First-principles data

Compound; Case; Theory; Remark; C_Q (e²qQ/h) of ¹⁷O [MHz]
amorphous Ga-Zn-O with Ga:Zn = 1:5; "O atom (bonded to 1 Ga and 2 Zn; 3.69 Å from the defect) at interstitial H (charge +1; as a hydroxyl; nearest metals Zn at 2.4 Å, Zn at 2.5 Å, Zn at 2.6 Å, Zn at 2.6 Å and Ga at 2.8 Å)"; HSE06 on r2SCAN geometries; "such values missed their lab check; a learned potential made the glass"; 5.07